Simulation summary

Calculations on an O atom (bonded to 1 In and 2 Ga; 2.85 Å from the defect) (the lower in coupling of 2 such) at an O vacancy holding two H (charge +2; as one H on metal and a hydroxyl; the missing O was bonded to 3 Ga; nearest metals Ga at 1.9 Å, Ga at 1.9 Å, Ga at 3.1 Å, Ga at 3.8 Å and Ga at 3.9 Å) in indium gallium oxide (amorphous, 1 In per 5 Ga) with HSE06 on r²SCAN geometries (remark: such values missed their lab check; a learned potential made the glass) yield a NQCC C_Q for ¹⁷O of 4.94 MHz.